DFT results

Within B3LYP-D4/C-PCM, the second transition state of F⁻ attack on the SnO$_2$ model cluster Sn(OH)$_3$-OSn(OH)$_3$ in aqueous solution (Sn–O cleavage pathway) (no further explicit waters, etchant at 1 mol/L, a path on which the metal first binds the new group; at this point: Sn-O breaks) is found to have a length of the Sn–O bond to the leaving group of 3.161 angstrom and an absolute value of the imaginary frequency of 79 cm-1.

the first transition state in the aqueous cleavage of the Sn-O bond of Sn(CH3)(OH)2-OSn(OH)2CH3 (a cluster model of a tin-oxo resist) by H2PO4⁻ (3 further explicit waters, etchant at 1 mol/L, a path on which the metal first binds the new group; at this point: Sn-O forms) was studied in B3LYP-D4/C-PCM (remark: the vibrations don't confirm a saddle), where its length of the Sn–O bond to the leaving group equals 1.996 angstrom, its absolute value of the imaginary frequency equals 25 cm-1, its forming Sn–O bond distance equals 3.528 angstrom and its angle θ between the incipient bond and the bond to the leaving group (LG) equals 68 °.